DFT results

At the DFT (r2SCAN) level, an O atom (bonded to 1 In and 2 Ga at 1.82 to 2.20 Å) in amorphous In-Ga oxide (In:Ga = 1:5) (defect-free, quenched sample 2) (remark: such values missed their lab check; a learned potential made the glass) shows a ¹⁷O quadrupolar coupling constant C_Q of 6.33 MHz and a η (EFG) of 0.20.
At the PBEsol + Boltzmann transport with a constant relaxation time level, Nb5Ga3 [I4/mcm] (r2SCAN structure) (remark: the same calculation in r2SCAN missed its lab check on Hall coefficients for a constant mean free path; a component's sign depends on the scattering that is assumed; may not be converged; so anisotropic that a polycrystal's value can lie far from the mean) shows a weak-field ordinary Hall coefficient at 295 K with the magnetic field along the a axis of 3.13 ×10⁻¹⁰ m³/C, a RH (ordinary, B → 0, B ∥ c, T = 295 K, negative if electron-like) of -1.17 ×10⁻¹⁰ m³/C and a direction-averaged ordinary low-field Hall coefficient RH at 295 K (negative for electrons) of 1.69 ×10⁻¹⁰ m³/C.
According to rev-vdW-DF2//r2SCAN+rVV10, an inhibitor layer of acetic acid (bound by AcOH → C2H3O2* + ½ H2) on bare platinum(111) (in-plane cell area 1.67 nm²) (remark: r2SCAN+rVV10 missed its lab check on layers' densities and losses) has a saturation packing density, limited by available sites or by a loss of over 0.5 eV in energy gain relative to the first molecule of 7.2 molecules per nm².
According to ωB97X-D3(BJ), gaseous ZnCl(NMe2)⁻ (doublet, anion of: chloro(dimethylamido)zinc) has a d(Zn–Cl) of 2.302 Å, a d(Zn–N) of 1.914 Å and a θ(Cl–Zn–N) of 114 deg.
According to DFT (r2SCAN), TiPt8 [No. 139] (remark: not checked against measurements) has a Ti s contribution to the projected density of states at the Fermi level of 1 %, a Ti d-orbital share of the PDOS at EF of 3 %, a Pt s contribution to the projected density of states at the Fermi level of 4 %, a Pt p-orbital share of the PDOS at EF of 2 % and a Pt d-orbital share of the PDOS at EF of 91 %.
At the RPBE level, the Σ5 (001) twist grain boundary in rock-salt TiN (remark: not checked against measurements; the cut leaves faces that lie above the crystal's plain ones) shows a work of separation of 0.75 J/m².
At the DFT (r2SCAN) level, Hf substituting for Al at the (111) antiphase boundary in scandium trialuminide [No. 221] (1/2[1-10] translation across the fault plane) (remark: not checked against measurements) shows a segregation energy at the site closest to the fault plane (negative = bound) of -0.370 eV, a minimum segregation energy among sites near the fault, negative if attractive of -1.670 eV and a Δγ per 1% of sites (dilute random solution estimate) of -28.7 mJ/m².
At the rev-vdW-DF2 level, a supported Mo_3 cluster on bare GaN(10-10) (minimum-energy configuration found, non-reacted with the surface) (remark: the same calculation in r2SCAN+rVV10 missed its lab check; rests on an intact structure that is metastable against reacting with the surface) shows an average adatom–adatom binding energy per atom of the cluster, isolated-adatom reference (positive = attractive) of 1.13 eV, an E_detach (one atom to an isolated adatom) of 1.14 eV, a formation energy per metal atom (reference: bulk metal) of 2.30 eV and a per-atom atomization energy of the supported cluster, to free atoms and the bare surface of 4.46 eV.